r2SCAN gives Al replacing Si at the (211) twin in C11b-structured WSi2 (one solute atom per 0.85 nm²) (remark: not checked against measurements) a solute segregation energy to the energetically preferred site from a substitutional site in bulk WSi2 (negative if bound) of -0.64 eV.